GGA-PBE run on GaAl5Sb5As [Pmm2] finished: volume = 29 Å³ per atom
PET-MAD-S 1.6 (machine-learned potential) run on monoclinic ordered Hf₀.₅Ti₀.₅S₂ [Pc, No. 7] finished: volume = 19 Å³ per atom
PET-OMAD-S (machine-learned potential) run on hexagonal NbCrGe [P-62m, No. 189] finished: volume = 14 Å³ per atom
GGA-PBEsol run on orthorhombic Sn₅PbS₄Se₂ [Amm2, No. 38] finished: volume = 25 Å³ per atom